Relaxed structures from a DFT study of these cases:
- an O vacancy with added H near the interface of amorphous Al2O3 on SnO(001)
- an O vacancy near the interface of amorphous Al2O3 on SnO(001)

They can include metastable forms and reference structures, such as a clean host or a free molecule. Learned potentials proposed many of the starting structures, and made any amorphous part.

A periodic cell (Al50HO122Sn48, charge +1), relaxed in r2SCAN+rVV10:
221
Lattice="10.7281 0 0 0 10.7281 0 0 0 28.4067" pbc="T T T"
Sn 7.123 2.024 1.677
Sn 1.787 2.086 1.737
Sn 4.548 4.702 1.683
Sn 9.982 4.769 1.657
Sn 7.168 7.43 1.654
Sn 9.733 10.156 1.682
Sn 1.832 7.5 1.879
Sn 4.308 10.076 1.895
O 8.582 3.405 2.715
O 0.342 0.78 2.838
O 5.93 6.031 2.837
O 3.243 6.107 2.829
O 8.615 6.092 2.774
O 5.727 8.71 2.83
O 5.687 0.663 2.851
O 8.365 0.742 2.933
O 5.897 3.344 2.91
O 3.215 3.414 2.905
O 0.525 3.461 2.949
O 0.578 6.152 2.918
O 0.363 8.839 2.856
O 8.419 8.775 2.88
O 3.004 0.74 3.004
O 3.047 8.763 3.148
Sn 7.277 4.719 3.947
Sn 9.801 2.105 3.997
Sn 1.886 4.753 4.05
Sn 9.815 7.445 3.999
Sn 7.083 10.087 4.022
Sn 4.482 2.072 4.065
Sn 4.548 7.35 4.061
Sn 1.631 10.171 4.11
Sn 1.821 2.007 6.531
Sn 7.18 1.984 6.521
Sn 4.591 4.69 6.525
Sn 9.954 4.661 6.511
Sn 1.852 7.373 6.522
Sn 7.215 7.354 6.519
Sn 9.798 10.022 6.526
Sn 4.441 10.058 6.531
O 0.419 0.641 7.634
O 8.597 3.307 7.63
O 3.228 3.357 7.637
O 8.617 5.992 7.636
O 0.437 8.69 7.648
O 5.809 8.707 7.625
O 8.456 0.63 7.706
O 3.096 0.676 7.72
O 5.777 0.655 7.667
O 0.54 3.326 7.732
O 5.914 3.34 7.711
O 0.58 6.008 7.682
O 3.256 6.041 7.653
O 5.94 6.023 7.713
O 3.13 8.718 7.724
O 8.493 8.668 7.734
Sn 4.506 2.009 8.822
Sn 9.867 1.966 8.806
Sn 1.91 4.682 8.809
Sn 7.281 4.662 8.807
Sn 9.901 7.328 8.811
Sn 4.54 7.372 8.813
Sn 1.762 10.039 8.818
Sn 7.126 10.025 8.822
Sn 9.988 4.47 11.243
Sn 1.874 1.881 11.279
Sn 7.2 1.903 11.338
Sn 4.669 4.673 11.264
Sn 1.968 7.315 11.287
Sn 7.196 7.329 11.298
Sn 9.837 9.952 11.297
Sn 4.492 10.058 11.397
O 3.283 3.313 12.279
O 8.672 5.869 12.336
O 0.449 0.514 12.396
O 8.642 3.188 12.437
O 0.64 5.873 12.393
O 3.318 5.998 12.446
O 0.478 8.551 12.436
O 8.485 0.497 12.478
O 0.596 3.185 12.491
O 5.963 3.354 12.468
O 5.999 6.021 12.524
O 3.171 8.687 12.547
O 5.866 8.71 12.463
O 3.12 0.655 12.595
O 5.817 0.657 12.584
O 8.55 8.526 12.574
Sn 9.95 7.169 13.351
Sn 2.006 4.542 13.501
Sn 9.92 1.868 13.632
Sn 7.32 4.601 13.607
Sn 4.524 2.053 13.682
Sn 4.586 7.325 13.675
Sn 1.791 9.997 13.662
Sn 7.174 9.982 13.686
O 10.456 4.49 15.629
H 4.743 0.064 15.83
Al 10.367 6.457 15.874
O 1.462 6.186 16.183
Al 1.354 4.42 16.494
O 0.032 8.168 16.659
O 3.049 8.725 16.732
O 8.926 5.991 16.939
O 2.454 3.215 16.959
Al 1.785 7.681 17.011
Al 9.501 4.314 17.101
Al 4.125 10.001 17.066
O 8.745 -0.001 17.305
O 0.43 1.357 17.427
O 8.556 2.926 17.579
Al 9.749 9.26 17.581
O 5.667 3.948 17.753
Al 9.545 1.45 17.921
Al 2.031 1.816 17.853
O 8.222 8.469 17.951
O 5.587 9.355 18.014
O 3.118 0.322 18.138
O 0.26 4.59 18.078
Al 7.23 10.152 18.169
Al 6.888 2.918 18.385
Al 8.296 6.781 18.38
O 4.226 6.683 18.561
O 6.607 1.182 18.701
O 1.56 7.207 18.74
O 6.677 6.555 18.881
Al 5.469 7.837 18.949
Al 5.702 5.052 19.093
O 10.512 9.418 19.221
Al 0.426 5.814 19.365
O 9.405 6.144 19.605
O 9.385 1.204 19.653
O 2.166 1.967 19.703
O 7.072 4.021 19.818
Al 3.226 6.115 19.831
Al 2.984 0.382 19.904
Al 1.137 8.494 19.945
O 7.553 10.042 19.955
O 1.844 5.004 20.206
Al 6.388 0.737 20.476
O 4.55 5.087 20.512
Al 9.351 10.081 20.473
O 4.521 0.535 20.705
O 5.591 8.309 20.699
O 2.046 9.796 20.804
Al 2.05 3.309 20.855
O 0.41 7.229 20.898
Al 9.921 1.979 21.101
O 2.948 7.271 21.145
O 8.836 8.425 21.314
O 6.205 2.252 21.426
Al 9.337 6.625 21.403
Al 7.122 8.934 21.542
O 0.507 3.032 21.565
Al 7.209 3.832 21.598
O 10.091 0.331 21.809
O 3.517 3.101 21.833
O 8.792 3.083 21.877
O 7.797 5.745 21.913
Al 4.612 1.757 22.025
Al 4.444 7.822 21.981
Al 1.424 6.361 22.143
O 6.833 10.634 22.104
Al 4.297 4.757 22.316
O 10.516 5.517 22.389
Al 2.111 9.38 22.655
O 4.923 6.397 22.83
O 2.556 5.191 22.932
O 3.849 9.18 22.945
Al 10.056 3.842 22.966
O 5.99 4.247 23.043
O 6.792 8.163 23.096
Al 6.677 6.257 23.191
O 1.459 7.804 23.245
Al 10.506 0.506 23.565
Al 7.351 0.551 23.631
O 4.38 1.024 23.591
O 1.397 10.561 23.694
O 10.502 2.244 23.901
O 8.92 10.613 24.087
O 7.254 2.204 24.153
O 9.075 4.326 24.384
Al 4.63 9.914 24.384
Al 5.84 3.289 24.723
O 3.974 3.621 24.66
Al 2.617 4.765 24.682
O 6.387 10.327 24.828
O 7.133 6.567 24.87
Al 6.884 8.375 24.915
Al 1.412 7.404 24.962
Al 3.716 1.763 25.131
O 1.038 4.239 25.239
O 5.087 8.336 25.25
O 2.85 6.386 25.428
Al 8.351 2.906 25.473
O 10.637 6.661 25.464
Al 0.464 2.486 25.563
O 2.067 1.772 25.696
Al 10.053 4.961 25.74
O 3.585 10.565 25.664
O 10.68 0.495 25.846
O 1.411 8.874 25.818
Al 1.69 10.67 25.847
O 5.273 1.973 25.926
O 6.955 3.959 25.942
Al 9.07 10.511 25.881
O 8.436 8.789 26.007
Al 4.281 7.158 26.324
Al 6.307 0.67 26.446
O 8.017 1.105 26.411
Al 7.038 5.648 26.381
O 9.832 3.228 26.467
Al 9.556 7.487 26.679
O 8.749 5.902 26.879
O 5.512 6.166 26.994
O 3.395 8.197 27.454
Al 3.864 9.949 27.465
Al 1.567 8.638 27.637
O 5.534 10.4 27.582
O 2.092 10.367 27.699
O 10.637 8.112 27.874

A periodic cell (Al50HO122Sn48, net moment 1 μB), relaxed in r2SCAN+rVV10:
221
Lattice="10.7281 0 0 0 10.7281 0 0 0 28.4067" pbc="T T T"
Sn 1.782 2.029 1.739
Sn 7.117 1.979 1.691
Sn 4.551 4.634 1.694
Sn 9.973 4.737 1.666
Sn 7.168 7.386 1.668
Sn 9.73 10.121 1.684
Sn 1.84 7.44 1.862
Sn 4.317 10.004 1.882
O 8.576 3.377 2.73
O 3.246 6.029 2.835
O 5.931 5.969 2.839
O 8.615 6.064 2.799
O 0.369 8.799 2.837
O 5.687 0.603 2.858
O 0.336 0.739 2.856
O 3.211 3.341 2.918
O 5.89 3.284 2.944
O 0.519 3.422 2.948
O 0.579 6.112 2.932
O 5.734 8.646 2.862
O 8.424 8.748 2.891
O 2.998 0.668 3
O 8.36 0.714 2.958
O 3.048 8.686 3.161
Sn 9.798 2.07 4.008
Sn 7.273 4.675 3.964
Sn 9.826 7.415 4.003
Sn 7.081 10.044 4.037
Sn 4.472 1.998 4.073
Sn 1.885 4.7 4.054
Sn 4.54 7.285 4.072
Sn 1.633 10.108 4.108
Sn 7.168 1.94 6.546
Sn 4.585 4.608 6.547
Sn 9.948 4.633 6.535
Sn 1.843 7.31 6.545
Sn 7.207 7.309 6.542
Sn 9.786 9.995 6.547
Sn 1.808 1.945 6.552
Sn 4.428 9.976 6.553
O 8.588 3.285 7.643
O 0.403 0.605 7.671
O 3.079 0.59 7.73
O 5.762 0.584 7.671
O 8.44 0.608 7.74
O 0.533 3.289 7.742
O 3.221 3.271 7.667
O 0.575 5.971 7.726
O 3.25 5.954 7.666
O 5.935 5.952 7.718
O 8.613 5.971 7.666
O 5.796 8.636 7.663
O 8.48 8.647 7.749
O 0.424 8.652 7.651
O 5.904 3.269 7.758
O 3.118 8.632 7.759
Sn 4.493 1.926 8.849
Sn 9.854 1.941 8.833
Sn 1.905 4.619 8.837
Sn 7.273 4.618 8.835
Sn 4.529 7.288 8.84
Sn 9.891 7.303 8.837
Sn 1.747 9.976 8.843
Sn 7.112 9.98 8.848
Sn 1.855 1.812 11.317
Sn 9.979 4.458 11.278
Sn 4.667 4.555 11.334
Sn 1.95 7.23 11.31
Sn 7.173 7.269 11.334
Sn 9.812 9.952 11.331
Sn 7.18 1.871 11.391
Sn 4.468 9.947 11.416
O 3.284 3.179 12.347
O 0.628 5.849 12.441
O 8.657 5.872 12.363
O 0.455 8.531 12.402
O 0.427 0.486 12.467
O 8.455 0.502 12.535
O 0.583 3.156 12.495
O 8.633 3.193 12.459
O 3.31 5.883 12.452
O 5.838 8.617 12.516
O 3.092 0.53 12.593
O 5.784 0.563 12.572
O 5.953 3.256 12.589
O 5.986 5.934 12.557
O 8.523 8.534 12.57
O 3.146 8.568 12.583
Sn 9.931 7.179 13.365
Sn 1.994 4.47 13.547
Sn 4.493 1.897 13.744
Sn 9.904 1.862 13.678
Sn 7.319 4.56 13.671
Sn 4.555 7.235 13.715
Sn 1.784 9.912 13.698
Sn 7.133 9.934 13.723
O 10.459 4.559 15.608
Al 10.382 6.52 15.875
O 1.483 6.245 16.071
H 3.015 8.653 16.405
Al 1.338 4.519 16.532
O 0.104 8.2 16.671
O 8.92 6.059 16.905
Al 1.844 7.677 17.004
O 2.594 3.541 17.084
Al 9.493 4.377 17.078
O 8.887 0.042 17.292
O 0.558 1.651 17.28
Al 3.959 9.93 17.399
O 8.608 2.953 17.543
O 5.797 4.023 17.637
Al 9.851 9.287 17.632
Al 2.171 2.049 17.822
O 3.406 0.786 17.9
Al 9.692 1.523 17.858
O 8.294 8.531 17.951
O 5.655 9.406 17.994
O 0.236 4.679 18.052
Al 7.327 10.207 18.16
Al 6.944 2.954 18.343
O 4.298 6.716 18.433
Al 8.323 6.839 18.37
O 6.69 1.218 18.671
O 1.681 7.05 18.659
O 6.711 6.622 18.879
Al 5.489 7.897 18.947
O 2.935 9.332 18.855
Al 5.728 5.111 18.995
O 10.68 9.417 19.203
Al 0.447 5.874 19.376
O 9.574 1.242 19.578
O 9.412 6.175 19.583
Al 2.992 0.256 19.732
O 2.147 1.927 19.677
Al 3.199 6.139 19.654
O 7.066 4.059 19.777
Al 1.56 8.559 19.88
O 7.667 10.111 19.952
O 1.858 4.995 20.191
Al 6.398 0.761 20.436
O 4.542 5.14 20.388
Al 9.509 10.064 20.44
O 4.531 0.55 20.605
O 5.649 8.383 20.678
Al 2.062 3.289 20.804
O 0.509 7.269 20.765
O 2.973 7.364 20.976
O 1.931 9.961 21.017
Al 9.963 2.015 21.059
O 8.905 8.46 21.3
O 6.206 2.277 21.391
Al 9.377 6.677 21.357
Al 7.19 8.991 21.515
O 0.544 3.049 21.604
Al 7.216 3.863 21.551
O 10.051 0.386 21.81
O 8.817 3.132 21.81
O 3.54 3.152 21.775
Al 4.584 1.759 21.93
O 7.829 5.791 21.876
Al 4.428 7.905 21.884
Al 1.447 6.415 22.055
O 6.813 10.664 22.083
Al 4.312 4.823 22.191
O 10.543 5.575 22.334
O 4.95 6.472 22.701
Al 2.077 9.471 22.699
Al 10.073 3.891 22.915
O 2.599 5.275 22.868
O 3.831 9.194 22.941
O 5.985 4.305 22.983
Al 6.692 6.322 23.124
O 6.865 8.217 23.076
O 1.468 7.838 23.201
Al 10.472 0.554 23.533
O 4.351 1.054 23.527
Al 7.351 0.588 23.593
O 1.342 10.599 23.803
O 10.444 2.275 23.916
O 7.26 2.247 24.099
O 8.913 10.649 24.097
O 9.079 4.386 24.327
Al 4.636 9.953 24.337
O 3.965 3.653 24.62
Al 2.625 4.808 24.602
Al 5.833 3.331 24.65
O 7.111 6.6 24.829
O 6.382 10.375 24.804
Al 1.417 7.432 24.912
Al 6.899 8.412 24.884
Al 3.701 1.809 25.066
O 1.038 4.279 25.164
O 5.103 8.38 25.237
Al 8.359 2.96 25.405
O 2.857 6.418 25.386
O 10.64 6.704 25.441
Al 0.456 2.525 25.551
O 3.572 10.591 25.613
O 2.062 1.814 25.673
Al 10.054 5.009 25.683
O 1.399 8.893 25.795
Al 1.658 10.706 25.79
O 10.661 0.555 25.933
O 5.262 2.012 25.859
O 6.95 3.997 25.881
Al 9.06 10.569 25.887
O 8.439 8.833 26.009
Al 7.032 5.681 26.334
Al 4.287 7.183 26.283
Al 6.288 0.72 26.404
O 7.994 1.161 26.396
O 9.825 3.3 26.433
Al 9.564 7.526 26.66
O 8.741 5.949 26.843
O 5.513 6.196 26.976
O 3.395 8.22 27.419
Al 3.855 9.976 27.378
Al 1.572 8.666 27.59
O 5.499 10.482 27.569
O 2.102 10.387 27.673
O 10.654 8.12 27.875

A periodic cell (Al50HO122Sn48, charge -1), relaxed in r2SCAN+rVV10:
221
Lattice="10.7281 0 0 0 10.7281 0 0 0 28.4067" pbc="T T T"
Sn 7.116 7.485 1.746
Sn 7.057 2.104 1.762
Sn 1.709 2.186 1.812
Sn 4.482 4.767 1.77
Sn 9.893 4.864 1.755
Sn 9.672 10.253 1.77
Sn 1.76 7.594 1.937
Sn 4.255 10.142 1.934
O 8.501 3.486 2.793
O 5.626 0.719 2.898
O 0.276 0.886 2.915
O 5.864 6.083 2.91
O 3.17 6.194 2.862
O 8.547 6.175 2.89
O 5.667 8.767 2.873
O 0.315 8.941 2.911
O 8.364 8.857 2.94
O 2.944 0.808 3.012
O 8.306 0.82 3.001
O 5.818 3.399 2.989
O 3.138 3.489 2.977
O 0.448 3.567 3.011
O 0.507 6.255 2.971
O 2.994 8.846 3.174
Sn 4.404 2.13 4.147
Sn 9.73 2.201 4.1
Sn 7.194 4.788 4.065
Sn 1.811 4.851 4.137
Sn 4.473 7.429 4.137
Sn 9.759 7.548 4.103
Sn 7.015 10.161 4.106
Sn 1.583 10.265 4.185
Sn 1.829 2.034 6.576
Sn 7.189 1.991 6.57
Sn 4.621 4.661 6.582
Sn 9.984 4.713 6.573
Sn 1.883 7.39 6.58
Sn 7.246 7.351 6.575
Sn 4.451 10.024 6.575
Sn 9.809 10.073 6.572
O 5.779 0.624 7.697
O 0.415 0.703 7.694
O 3.092 0.66 7.73
O 3.249 3.339 7.703
O 8.613 3.348 7.653
O 3.293 6.025 7.687
O 8.656 6.035 7.72
O 0.459 8.75 7.675
O 5.829 8.672 7.681
O 8.459 0.67 7.773
O 5.931 3.307 7.79
O 0.562 3.382 7.781
O 5.979 5.986 7.751
O 0.615 6.063 7.761
O 3.151 8.701 7.813
O 8.511 8.71 7.766
Sn 4.512 1.975 8.889
Sn 9.871 2.021 8.876
Sn 1.94 4.7 8.89
Sn 7.31 4.663 8.886
Sn 4.572 7.342 8.884
Sn 9.93 7.389 8.886
Sn 7.134 10.034 8.884
Sn 1.77 10.067 8.879
Sn 1.99 1.83 11.232
Sn 10.147 4.466 11.25
Sn 2.111 7.188 11.239
Sn 9.958 9.939 11.244
Sn 7.336 1.818 11.298
Sn 4.829 4.479 11.272
Sn 7.372 7.185 11.275
Sn 4.617 9.863 11.269
O 0.552 0.518 12.414
O 3.431 3.14 12.384
O 8.776 3.17 12.407
O 3.492 5.828 12.412
O 8.858 5.848 12.437
O 5.996 8.527 12.431
O 0.607 8.569 12.371
O 3.231 0.483 12.455
O 5.915 0.464 12.47
O 8.586 0.475 12.522
O 0.74 3.192 12.514
O 6.173 5.837 12.529
O 0.829 5.889 12.495
O 3.304 8.515 12.539
O 6.094 3.147 12.585
O 8.675 8.511 12.569
Sn 10.12 7.204 13.379
Sn 2.164 4.469 13.537
Sn 4.645 1.798 13.626
Sn 10.037 1.846 13.62
Sn 7.481 4.483 13.637
Sn 4.731 7.175 13.619
Sn 1.92 9.906 13.572
Sn 7.27 9.874 13.625
O 10.686 4.69 15.592
Al 10.642 6.648 15.926
O 1.754 6.345 16.238
H 3.233 8.839 16.381
Al 1.534 4.59 16.507
O 0.325 8.268 16.777
O 9.067 6.093 16.88
Al 9.62 4.39 16.964
O 2.674 3.554 17.209
O 8.922 0.006 17.3
O 0.615 1.571 17.284
Al 2.206 7.701 17.284
O 8.698 2.96 17.469
Al 3.888 9.865 17.541
O 5.844 3.914 17.628
Al 9.892 9.248 17.636
Al 9.74 1.5 17.834
Al 2.202 2.025 17.81
O 3.44 0.748 17.868
O 8.284 8.494 17.917
O 5.596 9.385 17.929
O 0.284 4.625 18.055
Al 7.347 10.17 18.108
Al 7.052 2.876 18.272
Al 8.285 6.786 18.292
O 3.946 7.059 18.276
O 6.701 1.164 18.613
O 6.588 6.531 18.672
O 1.548 7.014 18.787
O 2.674 9.322 18.783
Al 5.43 7.842 18.852
Al 5.827 4.928 19.017
O 10.588 9.38 19.274
Al 0.362 5.789 19.388
O 9.526 1.246 19.559
O 9.33 6.147 19.576
Al 3.103 6.172 19.613
O 2.115 1.87 19.666
Al 2.878 0.214 19.779
O 7.134 3.965 19.772
Al 1.387 8.514 19.948
O 7.602 10.054 19.915
O 1.818 4.976 20.228
O 4.521 5.211 20.224
Al 6.357 0.714 20.383
Al 9.411 10.013 20.468
O 4.475 0.489 20.565
O 5.593 8.307 20.591
Al 2.02 3.257 20.774
O 0.398 7.238 20.857
O 2.912 7.346 20.979
O 1.889 9.912 21.04
Al 9.937 1.961 21.059
O 6.164 2.225 21.334
O 8.812 8.413 21.311
Al 9.326 6.632 21.364
Al 7.106 8.937 21.489
O 0.528 2.983 21.598
Al 7.205 3.785 21.569
O 3.553 3.143 21.661
O 9.999 0.333 21.807
O 8.796 3.067 21.822
Al 4.548 1.713 21.898
O 7.773 5.735 21.854
Al 4.388 7.873 21.855
O 6.757 10.618 22.042
Al 4.266 4.794 22.125
Al 1.388 6.346 22.079
O 10.489 5.493 22.336
O 4.904 6.414 22.622
Al 2.04 9.398 22.725
Al 10.046 3.821 22.935
O 5.923 4.249 22.931
O 2.572 5.212 22.851
O 3.801 9.153 22.922
O 6.748 8.163 23.038
Al 6.629 6.263 23.098
O 1.445 7.765 23.23
O 4.281 1.025 23.489
Al 7.289 0.524 23.572
Al 10.421 0.484 23.552
O 1.296 10.535 23.795
O 10.399 2.211 23.898
O 7.195 2.194 24.051
O 8.846 10.579 24.07
O 9.014 4.322 24.311
Al 4.572 9.88 24.357
Al 5.764 3.263 24.629
O 3.909 3.586 24.597
Al 2.581 4.751 24.594
O 7.051 6.541 24.791
O 6.317 10.313 24.77
Al 1.367 7.374 24.95
Al 6.825 8.351 24.865
Al 3.641 1.736 25.059
O 0.975 4.224 25.109
O 5.033 8.307 25.214
Al 8.295 2.893 25.389
O 2.804 6.35 25.396
O 10.578 6.646 25.431
Al 0.403 2.472 25.538
O 3.522 10.554 25.613
O 2.002 1.762 25.666
Al 9.981 4.956 25.674
O 5.212 1.948 25.832
O 6.886 3.939 25.841
O 1.368 8.836 25.816
Al 1.613 10.645 25.82
O 10.599 0.486 25.877
Al 8.998 10.496 25.87
O 8.36 8.768 25.971
O 7.939 1.112 26.34
Al 6.968 5.621 26.309
Al 4.221 7.143 26.307
Al 6.236 0.662 26.392
O 9.768 3.242 26.407
Al 9.489 7.47 26.654
O 8.673 5.886 26.803
O 5.455 6.137 26.938
O 3.347 8.186 27.439
Al 3.803 9.944 27.466
O 5.475 10.387 27.523
Al 1.504 8.627 27.652
O 2.037 10.359 27.666
O 10.564 8.106 27.836

A periodic cell (Al50HO122Sn48, net moment 1 μB), relaxed in r2SCAN+rVV10:
221
Lattice="10.7281 0 0 0 10.7281 0 0 0 28.4067" pbc="T T T"
Sn 1.777 2.01 1.744
Sn 7.111 1.961 1.699
Sn 4.544 4.615 1.702
Sn 9.963 4.717 1.673
Sn 7.154 7.368 1.676
Sn 9.718 10.102 1.688
Sn 1.829 7.42 1.863
Sn 4.308 9.986 1.887
O 8.57 3.359 2.742
O 3.235 6.009 2.842
O 5.92 5.952 2.85
O 8.603 6.046 2.805
O 0.356 8.779 2.839
O 5.679 0.586 2.863
O 0.328 0.72 2.858
O 3.205 3.323 2.926
O 0.568 6.093 2.938
O 5.72 8.628 2.871
O 8.41 8.73 2.898
O 2.99 0.649 3.01
O 8.352 0.696 2.969
O 5.885 3.267 2.952
O 0.514 3.402 2.953
O 3.034 8.667 3.165
Sn 9.793 2.05 4.015
Sn 7.264 4.657 3.972
Sn 9.815 7.397 4.008
Sn 7.07 10.027 4.045
Sn 4.465 1.979 4.08
Sn 1.876 4.681 4.059
Sn 4.526 7.267 4.078
Sn 1.622 10.088 4.111
Sn 9.935 4.613 6.543
Sn 7.187 7.29 6.549
Sn 1.799 1.922 6.559
Sn 7.158 1.92 6.553
Sn 4.572 4.587 6.556
Sn 1.823 7.287 6.553
Sn 4.408 9.954 6.561
Sn 9.766 9.975 6.554
O 0.389 0.584 7.674
O 3.065 0.567 7.745
O 5.748 0.565 7.671
O 3.213 3.248 7.678
O 0.525 3.266 7.747
O 8.58 3.267 7.655
O 0.557 5.949 7.739
O 3.232 5.93 7.672
O 5.918 5.932 7.728
O 8.596 5.953 7.67
O 0.4 8.629 7.658
O 5.772 8.615 7.674
O 8.426 0.589 7.753
O 5.896 3.249 7.766
O 3.094 8.609 7.769
O 8.456 8.629 7.759
Sn 9.844 1.92 8.84
Sn 1.892 4.595 8.844
Sn 7.261 4.599 8.843
Sn 4.508 7.266 8.848
Sn 9.87 7.283 8.844
Sn 4.483 1.903 8.857
Sn 1.727 9.954 8.851
Sn 7.091 9.962 8.856
Sn 1.841 1.778 11.338
Sn 9.966 4.441 11.284
Sn 4.651 4.529 11.343
Sn 1.924 7.204 11.323
Sn 7.138 7.25 11.348
Sn 9.779 9.934 11.335
Sn 7.163 1.849 11.397
Sn 4.428 9.916 11.445
O 3.28 3.146 12.37
O 8.635 5.857 12.363
O 0.416 8.513 12.406
O 0.394 0.47 12.464
O 0.575 3.137 12.501
O 8.622 3.175 12.464
O 0.606 5.83 12.457
O 3.288 5.852 12.455
O 5.795 8.591 12.545
O 3.064 0.494 12.639
O 5.757 0.539 12.569
O 8.428 0.482 12.55
O 5.941 3.229 12.604
O 5.964 5.904 12.565
O 3.104 8.531 12.62
O 8.482 8.519 12.588
Sn 9.899 7.159 13.377
Sn 1.974 4.448 13.562
Sn 9.887 1.846 13.686
Sn 4.486 1.886 13.747
Sn 7.308 4.54 13.68
Sn 4.519 7.192 13.739
Sn 1.729 9.872 13.716
Sn 7.112 9.915 13.729
O 10.463 4.562 15.613
H 4.092 9.823 15.805
Al 10.378 6.523 15.89
O 1.482 6.26 16.066
Al 1.344 4.536 16.541
O 0.072 8.186 16.668
O 8.91 6.052 16.908
Al 1.863 7.72 16.979
O 2.597 3.551 17.092
Al 9.496 4.376 17.083
O 8.888 0.045 17.295
O 0.565 1.654 17.28
Al 3.968 9.937 17.411
O 8.612 2.953 17.546
O 5.803 4.03 17.634
Al 9.848 9.286 17.634
Al 2.176 2.056 17.829
O 3.412 0.793 17.915
Al 9.699 1.524 17.86
O 8.291 8.535 17.963
O 5.663 9.421 18.005
O 0.238 4.685 18.054
Al 7.333 10.212 18.172
Al 6.947 2.962 18.347
O 4.316 6.71 18.436
Al 8.325 6.841 18.374
O 1.682 7.053 18.647
O 6.692 1.224 18.675
O 2.958 9.322 18.85
O 6.715 6.63 18.888
Al 5.495 7.906 18.949
Al 5.723 5.123 18.99
O 10.685 9.422 19.2
Al 0.45 5.885 19.371
O 9.583 1.246 19.58
Al 3.198 6.144 19.646
O 9.415 6.179 19.585
Al 2.998 0.268 19.731
O 2.146 1.936 19.682
O 7.064 4.067 19.779
Al 1.563 8.556 19.868
O 7.674 10.123 19.961
O 1.857 5.003 20.195
Al 6.401 0.768 20.441
O 4.537 5.14 20.386
Al 9.516 10.069 20.441
O 4.534 0.558 20.609
O 5.654 8.393 20.68
Al 2.063 3.298 20.808
O 0.512 7.276 20.762
O 2.976 7.369 20.97
O 1.94 9.963 21.003
Al 9.967 2.02 21.061
O 8.909 8.466 21.302
O 6.208 2.284 21.395
Al 9.38 6.682 21.357
Al 7.194 8.998 21.518
O 0.546 3.055 21.608
Al 7.218 3.871 21.55
O 10.056 0.391 21.812
O 8.819 3.137 21.809
O 3.541 3.157 21.78
Al 4.586 1.766 21.933
O 7.832 5.795 21.879
Al 4.429 7.911 21.88
Al 1.45 6.418 22.049
O 6.81 10.669 22.088
Al 4.314 4.83 22.188
O 10.545 5.582 22.336
O 4.953 6.479 22.697
Al 2.079 9.476 22.69
Al 10.074 3.898 22.914
O 2.601 5.282 22.868
O 3.833 9.2 22.938
O 5.986 4.312 22.985
Al 6.693 6.327 23.125
O 6.87 8.222 23.079
O 1.47 7.844 23.195
Al 10.472 0.557 23.535
O 4.353 1.059 23.529
Al 7.35 0.593 23.597
O 1.345 10.604 23.797
O 10.442 2.279 23.917
O 7.26 2.253 24.102
O 8.912 10.653 24.097
O 9.079 4.391 24.327
Al 4.636 9.958 24.335
O 3.966 3.658 24.623
Al 2.626 4.813 24.601
Al 5.834 3.337 24.653
O 7.11 6.604 24.832
O 6.382 10.38 24.808
Al 1.418 7.437 24.906
Al 6.899 8.417 24.885
Al 3.703 1.815 25.068
O 1.04 4.284 25.163
O 5.102 8.385 25.238
Al 8.361 2.966 25.405
O 2.857 6.423 25.385
O 10.642 6.709 25.439
Al 0.457 2.531 25.55
O 3.572 10.595 25.613
O 2.062 1.817 25.672
Al 10.056 5.014 25.682
O 1.399 8.898 25.791
Al 1.659 10.71 25.785
O 10.661 0.557 25.929
O 5.263 2.017 25.863
O 6.952 4.002 25.884
Al 9.059 10.573 25.887
O 8.439 8.837 26.011
Al 7.033 5.686 26.336
Al 4.287 7.186 26.282
Al 6.288 0.724 26.408
O 7.994 1.163 26.4
O 9.826 3.305 26.433
Al 9.566 7.531 26.658
O 8.743 5.954 26.843
O 5.512 6.2 26.978
O 3.392 8.222 27.419
Al 3.854 9.978 27.374
Al 1.571 8.67 27.584
O 5.495 10.489 27.574
O 2.102 10.39 27.672
O 10.656 8.124 27.874
